1. ScRu2RhGa4 [R-3m]: DFT (r2SCAN) unscreened plasma energy of free electrons 4.61 eV, least unscreened plasma energy over polarisations 2.60 eV, lowest plasmon 18.68 eV, sunlight absorbed by an opaque piece 45 %, daylight through a 10 nm film 22 %, width of hyperbolic range 0.00 eV
2. Ga2Pd7La3 [I4/mmm]: DFT (r2SCAN) unscreened plasma energy of free electrons 3.24 eV, least unscreened plasma energy over polarisations 3.14 eV, lowest plasmon 10.34 eV, sunlight absorbed by an opaque piece 48 %, daylight through a 10 nm film 28 %, width of hyperbolic range 0.00 eV
3. Ag2LaGeSi [I4mm]: DFT (r2SCAN) unscreened plasma energy of free electrons 4.24 eV, least unscreened plasma energy over polarisations 4.05 eV, lowest plasmon 13.13 eV, sunlight absorbed by an opaque piece 48 %, daylight through a 10 nm film 29 %, width of hyperbolic range 0.00 eV
4. Mo4TaSi3 [I4/mcm]: DFT (r2SCAN) unscreened plasma energy of free electrons 3.37 eV, least unscreened plasma energy over polarisations 2.99 eV, lowest plasmon 21.91 eV, sunlight absorbed by an opaque piece 39 %, daylight through a 10 nm film 20 %, width of hyperbolic range 0.00 eV
5. Ru5WTa2B2 [P4/mbm]: DFT (r2SCAN) unscreened plasma energy of free electrons 3.53 eV, least unscreened plasma energy over polarisations 0.85 eV, sunlight absorbed by an opaque piece 45 %, daylight through a 10 nm film 13 %, width of hyperbolic range 0.65 eV, mean interband ε2 from 800 to 2500 nm 11
6. Au3Sn4 [C2/m]: DFT (r2SCAN) unscreened plasma energy of free electrons 6.25 eV, least unscreened plasma energy over polarisations 5.40 eV, lowest plasmon 12.74 eV, plasmonic quality −ε1/ε2 at 633 nm 0.89, sunlight absorbed by an opaque piece 24 %, daylight through a 10 nm film 17 %
7. Cu4Li5P6 [Immm]: DFT (r2SCAN) unscreened plasma energy of free electrons 4.04 eV, least unscreened plasma energy over polarisations 3.68 eV, lowest plasmon 18.01 eV, sunlight absorbed by an opaque piece 60 %, daylight through a 10 nm film 63 %, width of hyperbolic range 0.00 eV
8. PtMo2Ti3 [P4/mmm]: DFT (r2SCAN) unscreened plasma energy of free electrons 5.03 eV, least unscreened plasma energy over polarisations 4.05 eV, lowest plasmon 11.11 eV, plasmonic quality −ε1/ε2 at 633 nm 0.34, sunlight absorbed by an opaque piece 35 %, daylight through a 10 nm film 21 %
9. GaSc3O [P63/mmc]: DFT (r2SCAN) unscreened plasma energy of free electrons 2.62 eV, least unscreened plasma energy over polarisations 2.52 eV, lowest plasmon 13.56 eV, sunlight absorbed by an opaque piece 51 %, daylight through a 10 nm film 35 %, width of hyperbolic range 0.00 eV
10. Zn5Ni5Y2 [Pmmm]: DFT (r2SCAN) unscreened plasma energy of free electrons 4.55 eV, least unscreened plasma energy over polarisations 3.77 eV, lowest plasmon 12.89 eV, plasmonic quality −ε1/ε2 at 633 nm 0.39, sunlight absorbed by an opaque piece 35 %, daylight through a 10 nm film 28 %
11. GaRb5As2 [R-3m]: r2SCAN+rVV10 unscreened plasma energy of free electrons 2.17 eV, lowest plasmon 1.48 eV, width of clear window above plasmon 0.93 eV, sunlight absorbed by an opaque piece 71 %, daylight through a 10 nm film 89 %, width of hyperbolic range 0.29 eV
12. Hf4YS8 [R-3m]: DFT (r2SCAN) unscreened plasma energy of free electrons 3.65 eV, least unscreened plasma energy over polarisations 2.12 eV, lowest plasmon 1.68 eV, width of clear window above plasmon 0.42 eV, sunlight absorbed by an opaque piece 61 %, daylight through a 10 nm film 72 %
13. Pd4La2CaSb3 [P-4m2]: DFT (r2SCAN) unscreened plasma energy of free electrons 2.57 eV, least unscreened plasma energy over polarisations 2.24 eV, lowest plasmon 12.59 eV, sunlight absorbed by an opaque piece 52 %, daylight through a 10 nm film 29 %, width of hyperbolic range 0.00 eV
14. AgSr2 [C2/m]: DFT (r2SCAN) unscreened plasma energy of free electrons 3.27 eV, least unscreened plasma energy over polarisations 2.87 eV, lowest plasmon 4.23 eV, width of clear window above plasmon 0.00 eV, plasmonic quality −ε1/ε2 at 633 nm 1.2, sunlight absorbed by an opaque piece 31 %
15. Hf2MgN3 [Pnma]: DFT (r2SCAN) unscreened plasma energy of free electrons 5.03 eV, least unscreened plasma energy over polarisations 4.27 eV, lowest plasmon 2.38 eV, width of clear window above plasmon 1.02 eV, plasmonic quality −ε1/ε2 at 633 nm 0.89, sunlight absorbed by an opaque piece 45 %
16. AgMgCa2 [Amm2]: DFT (r2SCAN) unscreened plasma energy of free electrons 4.94 eV, least unscreened plasma energy over polarisations 4.53 eV, lowest plasmon 9.51 eV, plasmonic quality −ε1/ε2 at 633 nm 2.3, sunlight absorbed by an opaque piece 20 %, daylight through a 10 nm film 54 %
17. IrLiSb [P4/nmm]: DFT (r2SCAN) unscreened plasma energy of free electrons 4.11 eV, least unscreened plasma energy over polarisations 3.19 eV, lowest plasmon 19.52 eV, sunlight absorbed by an opaque piece 55 %, daylight through a 10 nm film 28 %, width of hyperbolic range 0.00 eV
18. Ti2PdCu [P4/mmm]: DFT (r2SCAN) unscreened plasma energy of free electrons 5.18 eV, least unscreened plasma energy over polarisations 5.10 eV, lowest plasmon 12.85 eV, plasmonic quality −ε1/ε2 at 633 nm 0.32, sunlight absorbed by an opaque piece 37 %, daylight through a 10 nm film 32 %
19. Ga4ZnPt3Sr2 [P-4m2]: DFT (r2SCAN) unscreened plasma energy of free electrons 4.85 eV, least unscreened plasma energy over polarisations 3.43 eV, lowest plasmon 12.61 eV, plasmonic quality −ε1/ε2 at 633 nm 0.63, sunlight absorbed by an opaque piece 32 %, daylight through a 10 nm film 30 %
20. NpYAs2 [P4/mmm]: DFT (r2SCAN) unscreened plasma energy of free electrons 1.71 eV, lowest plasmon 16.13 eV, sunlight absorbed by an opaque piece 63 %, daylight through a 10 nm film 44 %, mean interband ε2 from 800 to 2500 nm 14
21. GaCaGe [Imm2]: DFT (r2SCAN) unscreened plasma energy of free electrons 3.04 eV, least unscreened plasma energy over polarisations 2.23 eV, lowest plasmon 13.56 eV, sunlight absorbed by an opaque piece 51 %, daylight through a 10 nm film 28 %, width of hyperbolic range 0.00 eV
22. PtIr3 [P4/mmm]: DFT (r2SCAN) unscreened plasma energy of free electrons 8.12 eV, least unscreened plasma energy over polarisations 7.33 eV, plasmonic quality −ε1/ε2 at 633 nm 0.82, sunlight absorbed by an opaque piece 19 %, daylight through a 10 nm film 10 %, width of hyperbolic range 0.00 eV
23. Rh3In3Ga [R-3m]: DFT (r2SCAN) unscreened plasma energy of free electrons 3.92 eV, lowest plasmon 12.91 eV, plasmonic quality −ε1/ε2 at 633 nm 0.45, sunlight absorbed by an opaque piece 40 %, daylight through a 10 nm film 34 %, width of hyperbolic range 0.00 eV
24. BaMg2Pd3 [P6/mmm]: DFT (r2SCAN) unscreened plasma energy of free electrons 4.68 eV, least unscreened plasma energy over polarisations 3.61 eV, lowest plasmon 7.19 eV, plasmonic quality −ε1/ε2 at 633 nm 0.47, sunlight absorbed by an opaque piece 37 %, daylight through a 10 nm film 32 %